First-principles data

[HSE06+D3] plumbous chloride [P-3m1, no. 164]: energy of formation = -1.24 eV/atom; vs observed: PbCl2 (C23, Pnma): formation enthalpy = -359.1 kJ/mol (298 K)
[VASP (PBE-D3)] N2 adsorbed on MgO(001) under −1% strain: binding energy = 0.117 eV
[DFT (r2SCAN)] Nb3S6Sn2(0001) [P-62m, no. 189]: work function = 4.39 eV
[DFT (r2SCAN)] DyNi2Sb2(100) [P4/nmm, no. 129]: adsorption energy of whole CH4 in r2SCAN = -0.29 eV
[DFT (PBE)] AuCa [Pm-3m, no. 221]: net moment = 0.00 μB/atom
[r2SCAN+rVV10] CeSbZr [I4/mmm, no. 139]: largest atomic moment = 1.21 μB, magnetisation = 0.00 T, size of the spin polarisation at Fermi level = 0.0 %, lead of parallel spins over the best other order = -10 meV per magnetic atom
[r2SCAN+rVV10] dithallium sulfide [P-3m1, no. 164]: net moment = 0.00 μB/atom
[HSE (33% exact exchange) defect energies in mass action] ZnTe doped with phosphorus (10^18.9 cm⁻³) and sulfur (10^17.5 cm⁻³) at a growth temperature of 900 °C and an anion share of 0.5 (remark: in holes, at the solubility limit): log10 of the doping limit per cm³ = 19.07